Calculations on the (110) surface of BeZnO2 (I-42d) (7.6 Å film) with PBE yield a surface energy of 1.03 J m⁻².

Calculations on a (10-10)-oriented surface of cinnabar HgTe (17.8 Å slab) with r2SCAN (remark: doubtful: it includes the strain energy of another functional's geometry) yield a surface energy of 0.27 J m⁻².

Calculations on the (11-20) surface of Lu2Pt2BiSb (R3m) (4.6 Å film) with PET-OMAD-S (machine-learned potential) yield a surface energy of 1.12 J m⁻².

With MACE-MPA-0 (machine-learned potential), we obtain for the (001) surface of wolframite-type ScTaO4 (P2/c) (5.1 Å film) a surface energy of 1.08 J m⁻².

With LDA, we obtain for a (11-20)-oriented surface of rhombohedral CdMnSSe (R3m) (7.6 Å slab) (remark: not the ground state; doubtful: it includes the strain energy of another functional's geometry) a surface energy of 0.74 J m⁻².

Calculations on a (100)-oriented surface of orthorhombic PdAg3 (Pnnm) (10.0 Å slab) with PBE yield a surface energy of 0.90 J m⁻².

Calculations on a (110)-oriented surface of orthorhombic MnCo3 (Pmmm) (8.1 Å slab) with MEAM (force field) yield a surface energy of 1.74 J m⁻².

Calculations on a (001)-oriented surface of β-TaNO (P2_1/c) (10.3 Å slab) with SevenNet-0+D3(BJ) (machine-learned potential) yield a surface energy of 1.96 J m⁻².

With PBEsol, we obtain for the (001) surface of RhGe (Pnma) (9.7 Å film) a surface energy of 1.84 J m⁻².

Calculations on the (10-10) surface of hexagonal Na3Sb (P63/mmc) (9.2 Å film) with revPBE (remark: doubtful: it includes the strain energy of another functional's geometry) yield a surface energy of 0.59 J m⁻².

Calculations on a (110)-oriented surface of tetragonal Na4H3F (P4/mmm) (7.1 Å slab) with PBEsol yield a surface energy of 0.24 J m⁻².

Calculations on the (010) surface of MgSn2O3 (P21/m) (8.0 Å film) with PET-OMat-S+D3(BJ) (machine-learned potential) yield a surface energy of 0.86 J m⁻².

With PBE, we obtain for a (100)-oriented surface of tetragonal PtBi2 (I4/mmm) (5.1 Å slab) (remark: doubtful: it includes the strain energy of another functional's geometry) a surface energy of 0.79 J m⁻².

With r2SCAN, we obtain for a (001)-oriented surface of rock salt YAs (17.5 Å slab) (remark: doubtful: it includes the strain energy of another functional's geometry) a surface energy of 0.74 J m⁻².

Calculations on a (11-20)-oriented surface of hexagonal TiSiC2 (P6_3mc) (8.0 Å slab) with PBE yield a surface energy of 1.77 J m⁻².

Calculations on the (010) surface of CoNiB2 (Amm2) (8.6 Å film) with SevenNet-l3i5 (machine-learned potential) yield a surface energy of 2.27 J m⁻².

With r2SCAN, we obtain for a (001)-oriented surface of rutile HfO2 (19.4 Å slab) a surface energy of 2.06 J m⁻².

Calculations on the (100) surface of CoCu (C2/m) (8.2 Å film) with PBE yield a surface energy of 1.71 J m⁻².

Calculations on a (100)-oriented surface of monoclinic FeCo2Ni2 (C2/m) (7.1 Å slab) with MEAM (force field) yield a surface energy of 2.06 J m⁻².

Calculations on the (110) surface of chalcopyrite ZnSiAs2 (I-42d) (5.9 Å film) with PBEsol yield a surface energy of 0.78 J m⁻².

Calculations on the (110) surface of B19 MoIr (Pmma) (10.6 Å film) with r2SCAN (remark: doubtful: it includes the strain energy of another functional's geometry) yield a surface energy of 3.22 J m⁻².

With RPBE, we obtain for a (010)-oriented surface of orthorhombic TiGeSi (Fdd2) (6.5 Å slab) (remark: doubtful: it includes the strain energy of another functional's geometry) a surface energy of 1.51 J m⁻².

With PBEsol, we obtain for the (0001) surface of Pt2Ga3 (P-3m1) (15.8 Å film) a surface energy of 1.25 J m⁻².

Calculations on the (001) surface of rock-salt ScC (Fm-3m) (4.6 Å film) with PET-OMAD-S (machine-learned potential) yield a surface energy of 1.41 J m⁻².

With PBEsol, we obtain for a (11-20)-oriented surface of trigonal Ga3P2As (P3m1) (3.9 Å slab) (remark: doubtful: it includes the strain energy of another functional's geometry) a surface energy of 0.63 J m⁻².

With r2SCAN+SOC, we obtain for a (11-20)-oriented surface of rhombohedral AuInSn (R-3m) (7.0 Å slab) (remark: doubtful: it includes the strain energy of another functional's geometry) a surface energy of 0.58 J m⁻².

With PBEsol, we obtain for a (110)-oriented surface of Cu (5.0 Å slab) a surface energy of 1.95 J m⁻². Measurements on Cu (Fm-3m) find a mean surface energy of 1.7 J/m² (solid-vapor).

Calculations on a (100)-oriented surface of rutile RuO2 (11.2 Å slab) with SevenNet-0 (machine-learned potential) yield a surface energy of 1.40 J m⁻².

With r2SCAN, we obtain for a (110)-oriented surface of half-Heusler TiPtGe (F-43m) (6.3 Å slab) a surface energy of 2.13 J m⁻².

Calculations on a (11-20)-oriented surface of hexagonal ordered Hf0.5Zr0.5N (P-6m2) (7.9 Å slab) with optB88-vdW (remark: doubtful: it includes the strain energy of another functional's geometry) yield a surface energy of 2.83 J m⁻².

Calculations on a (110)-oriented surface of monoclinic ordered W0.6Mo0.4 (C2/m) (4.2 Å slab) with PET-OMAD-S (machine-learned potential) yield a surface energy of 3.35 J m⁻².

Calculations on a (100)-oriented surface of monoclinic W3Ge2Si4 (C2/m) (17.8 Å slab) with LDA yield a surface energy of 2.58 J m⁻².